Calculations on an ordered monolayer of the carboxylic acid C5H10O2 (R-COOH → RCOO* + H*, R = butyl, H* on a surface anion) on pristine (110) face of RuO$_{2}$ (2.55 molecules per nm², 1 per cell) with rev-vdW-DF2 (remark: not checked against measurements; r2SCAN+rVV10's magnetism here may be an artefact) yield a bare-surface work function Φ$_{0}$ of 5.68 eV.
Calculations on an ordered monolayer of the thiol C11H24S (R-SH → RS* + ½ H2, R = undecyl) on bare Ir(111) (3.93 molecules per nm², 1 per cell) with r2SCAN+rVV10 on rev-vdW-DF2 geometries (remark: not checked against measurements) yield a bare-surface work function Φ$_{0}$ of 5.63 eV.
With rev-vdW-DF2, we obtain for an ordered monolayer of the phosphonic acid C7H9O3P (R-PO(OH)2 → RPO3H* + ½ H2, R = benzyl) on bare (111)-oriented aluminum surface (4.84 molecules per nm², 2 per cell) (remark: not checked against measurements) a bare-surface work function Φ$_{0}$ of 4.24 eV.
Calculations on an ordered monolayer of the amine C4H11N (R-NH2 → RNH2*, R = butyl) on bare θ-TaN(0001), ending in Ta (3.84 molecules per nm², 2 per cell) with BEEF-vdW on rev-vdW-DF2 geometries (remark: not checked against measurements) yield a bare-surface work function Φ$_{0}$ of 5.25 eV.
Calculations on an ordered monolayer of the carboxylic acid C12H24O2 (R-COOH → RCOO* + ½ H2, R = undecyl) on bare (111)-oriented gold surface (3.92 molecules per nm², 2 per cell) with optB88-vdW on rev-vdW-DF2 geometries (remark: not checked against measurements; noisy by about 0.05 eV; without the herringbone reconstruction) yield a bare-surface work function Φ$_{0}$ of 5.50 eV.
With optB88-vdW on rev-vdW-DF2 geometries, we obtain for an ordered monolayer of the alcohol C8H18O (R-OH → RO* + ½ H2, R = octyl) on bare (110)-oriented tantalum surface (4.35 molecules per nm², 1 per cell) (remark: not checked against measurements; noisy by about 0.05 eV) a bare-surface work function Φ$_{0}$ of 4.99 eV.
Calculations on an ordered monolayer of the amine C10H6F17N (R-NH2 → RNH2*, R = 1H,1H,2H,2H-perfluorodecyl) on bare Pd(111) (3.05 molecules per nm², 1 per cell) with optB88-vdW on rev-vdW-DF2 geometries (remark: not checked against measurements; r2SCAN+rVV10's magnetism here may be an artefact; noisy by about 0.05 eV) yield a bare-surface work function Φ$_{0}$ of 5.59 eV.
Calculations on an ordered monolayer of the thiol C12H26S (R-SH → RS* + ½ H2, R = dodecyl) on bare CoSi2(111), ending in a Si-Co-Si trilayer (4.1 molecules per nm², 2 per cell) with optB88-vdW on rev-vdW-DF2 geometries (remark: not checked against measurements; noisy by about 0.05 eV) yield a bare-surface work function Φ$_{0}$ of 5.32 eV.
Calculations on an ordered monolayer of the amine C8H19N (R-NH2 → RNH2*, R = octyl) on bare (110)-oriented copper surface (5.58 molecules per nm², 1 per cell) with optB88-vdW on rev-vdW-DF2 geometries (remark: not checked against measurements; noisy by about 0.05 eV) yield a bare-surface work function Φ$_{0}$ of 4.75 eV.
Calculations on an ordered monolayer of the thiol C12H10S (R-SH → RS* + ½ H2, R = biphenyl-4-yl) on pristine (110) face of RuAl (3.19 molecules per nm², 2 per cell) with optB88-vdW on rev-vdW-DF2 geometries (remark: not checked against measurements; r2SCAN+rVV10's magnetism here may be an artefact; noisy by about 0.05 eV) yield a bare-surface work function Φ$_{0}$ of 4.92 eV.
With rev-vdW-DF2, we obtain for an ordered monolayer of the thiol C11H22S (R-SH → RS* + ½ H2, R = undec-10-enyl) on bare (111)-oriented silver surface (4.63 molecules per nm², 1 per cell) (remark: not checked against measurements) a bare-surface work function Φ$_{0}$ of 4.77 eV.
With rev-vdW-DF2, we obtain for an ordered monolayer of the phosphonic acid C6H7O3P (R-PO(OH)2 → RPO3H* + ½ H2, R = phenyl) on bare (110)-oriented niobium surface (3.72 molecules per nm², 2 per cell) (remark: not checked against measurements) a bare-surface work function Φ$_{0}$ of 4.68 eV.
With optB88-vdW on rev-vdW-DF2 geometries, we obtain for an ordered monolayer of the carboxylic acid C7H6O2 (R-COOH → RCOO* + ½ H2, R = phenyl) on bare (111)-oriented rhodium surface (4.6 molecules per nm², 2 per cell) (remark: not checked against measurements; noisy by about 0.05 eV) a bare-surface work function Φ$_{0}$ of 5.45 eV.
Calculations on an ordered monolayer of the carboxylic acid C19H38O2 (R-COOH → RCOO* + ½ H2, R = octadecyl) on clean β-Mo$_{2}$N (001) surface (5.54 molecules per nm², 1 per cell) with BEEF-vdW on rev-vdW-DF2 geometries (remark: not checked against measurements; r2SCAN+rVV10's magnetism here may be an artefact) yield a bare-surface work function Φ$_{0}$ of 4.06 eV.
Calculations on an ordered monolayer of the carboxylic acid C7H6O2 (R-COOH → RCOO* + ½ H2, R = phenyl) on bare Re(0001) (4.36 molecules per nm², 2 per cell) with rev-vdW-DF2 (remark: not checked against measurements) yield a bare-surface work function Φ$_{0}$ of 5.28 eV.